| crystal | space group | case | functional | mean distance from Ca to its 7 nearest neighbours [Å] | mean distance from Sr to its 7 nearest neighbours [Å] |
|---|---|---|---|---|---|
| Co<sub>3</sub>NiCa<sub>2</sub>Sr<sub>2</sub> | Pm | 2 + 2 superlattice | DFT-PBEsol | 3.092 | 3.122 |